Calculations on Ti3Ir2In3 in P-62m with DFT (r2SCAN) (remark: doubtful) yield an ab-plane electron-phonon resistivity at 300 K of 85.59 micro-ohm cm, a c-axis ρe-ph at 300 K of 36.37 micro-ohm cm, an electron-phonon coupling constant λ of 0.207 and an electronic MFP λe (T = 300 K) of 7.317 nm.